Calculations on the ordered Ga$_{0.6}$Al$_{0.4}$As$_{0.8}$Sb$_{0.2}$ (11-20) surface (space group R3m, #160) (t$_{film}$ = 4.1 Å) with PBEsol yield a surface formation energy of 0.54 J m-2.
With PBEsol, we obtain for the Si$_2$CGe (11-20) surface (space group P3m1, #156) (t$_{film}$ = 3.4 Å) a surface formation energy of 0.51 J m-2.
With PBEsol, we obtain for the ordered In$_{0.5}$Ga$_{0.5}$P$_{0.5}$Sb$_{0.5}$ (11-20) surface (space group R3m, #160) (t$_{film}$ = 6.3 Å) a surface formation energy of 0.43 J m-2.
Calculations on a (100) slab of zinc tin nitride (ZnSnN$_2$) (space group Pca2$_1$, #29) (t$_{film}$ = 11.8 Å) with PBE+D3(BJ) (remark: doubtful: it includes the strain energy of another functional's geometry) yield a surface formation energy of 1.43 J m-2.
Calculations on the Si$_2$CN$_4$ (100) surface (space group Aea2, #41) (t$_{film}$ = 11.1 Å) with PBE yield a surface formation energy of 1.21 J m-2.
With r2SCAN, we obtain for the (001) surface of rutile SnO2 (space group P42/mnm) (6.5 Å film) (remark: doubtful: it includes the strain energy of another functional's geometry) a surface formation energy of 2.08 J m-2.
With PBEsol, we obtain for a (001) slab of tellurium (Te) (space group Pm-3m, #221) (t$_{film}$ = 19.2 Å) (remark: doubtful: it includes the strain energy of another functional's geometry) a surface formation energy of 0.31 J m-2.
With PET-OMat-S+D3(BJ) (machine-learned potential), we obtain for the (11-20) surface of In3PAs2 (space group P3m1) (4.3 Å film) a surface formation energy of 0.59 J m-2.
Calculations on the (10-11) surface of NiAl4 (space group R-3m) (4.9 Å film) with PBE yield a surface formation energy of 1.09 J m-2.
Calculations on the (110) surface of HoS (space group Fm-3m) (3.9 Å film) with PBE yield a surface formation energy of 0.91 J m-2.
With spline MEAM (force field), we obtain for the (111) surface of Mo (space group Im-3m) (4.6 Å film) a surface formation energy of 3.23 J m-2. As measured, Mo (Im-3m) has a mean surface energy of 1.96 J/m² (solid at melting point).
Calculations on the CoCu (11-20) surface (space group P-6m2, #187) (t$_{film}$ = 3.7 Å) with SevenNet-0 (machine-learned potential) yield a surface formation energy of 2.01 J m-2.
With PET-OMAD-S (machine-learned potential), we obtain for a (10-10) slab of titanium nitride (TiN) (space group P6$_3$/mmc, #194) (t$_{film}$ = 5.0 Å) a surface formation energy of 2.25 J m-2.
Calculations on the wurtzite indium antimonide (11-20) surface (space group P6$_3$mc, #186) (t$_{film}$ = 4.6 Å) with PBEsol yield a surface formation energy of 0.36 J m-2.
Calculations on a (110) slab of galena (lead sulfide) (space group Fm-3m, #225) (t$_{film}$ = 4.3 Å) with PBE yield a surface formation energy of 0.16 J m-2.
Calculations on the α-titanium(III) oxide (10-11) surface (t$_{film}$ = 6.3 Å) with PBEsol yield a surface formation energy of 1.78 J m-2.
Calculations on the AgRhO$_2$ (10-10) surface (space group P6$_3$/mmc, #194) (t$_{film}$ = 10.6 Å) with PBEsol yield a surface formation energy of 1.15 J m-2.
With SevenNet-0 (machine-learned potential), we obtain for the (11-20) surface of AlBiO3 (space group R-3) (10.1 Å film) a surface formation energy of 0.62 J m-2.
With PBE+D3(BJ), we obtain for the (100) surface of θ-Al2O3 (space group C2/m) (11.6 Å film) (remark: doubtful: it includes the strain energy of another functional's geometry) a surface formation energy of 0.95 J m-2. Measurements on Al2O3 (phase not stated) find a mean surface energy of 0.905 J/m² (polycrystal).
With optB88-vdW, we obtain for a (010) slab of cesium triiodide (CsI$_3$) (space group Pnma, #62) (t$_{film}$ = 10.2 Å) a surface formation energy of 0.17 J m-2.
With SevenNet-l3i5 (machine-learned potential), we obtain for the (11-20) surface of MnNiTe2 (space group R-3m) (3.8 Å film) a surface formation energy of 0.38 J m-2.
With PBEsol, we obtain for the (010) surface of TiPtNiAl3 (space group Amm2) (5.8 Å film) a surface formation energy of 1.85 J m-2.
Calculations on the HfNb$_3$N$_4$ (100) surface (space group Imm2, #44) (t$_{film}$ = 7.5 Å) with PBE yield a surface formation energy of 2.46 J m-2.
With PBEsol, we obtain for the ordered Al$_{0.75}$In$_{0.25}$ (100) surface (space group I4/mmm, #139) (t$_{film}$ = 10.5 Å) a surface formation energy of 0.77 J m-2.